Within DFT-HSE06, a neutral V_O center in Ag3AsO4 (P-43n) (O-rich conditions) is found to have a defect formation enthalpy ΔH_f of 1.80 eV.

Within DFT-r2SCAN, Ti5V (Amm2) is found to have a calculated bandgap of 0.00 eV.

Within DFT-r2SCAN, Zr8N7(221) surface (C2/m) is found to have a ΔE_ads of undissociated H2O at the r²SCAN level of -0.74 eV.

Zr5TaSi4(210) surface (P4/m) was studied in DFT-r2SCAN, where its vacuum work function equals 3.77 eV.